We ran LDA on a parallel bilayer of GaS on H-MoTe2 in AbA CaaC stacking (sites lettered from the bottom, anions in capitals, strained to a common lattice) (remark: not checked against measurements) and found that its energy relative to AbA BccB stacking is 16.55 meV per unit cell, its interlayer gap Δz between the interfacial atomic planes is 3.260 Å, its potential step (top vacuum minus bottom vacuum) is 41.7 mV, its interlayer shear mode frequency in the rigid-layer approximation is 14.3 cm⁻¹ and its ω_LBM (rigid layers) is 26.0 cm⁻¹.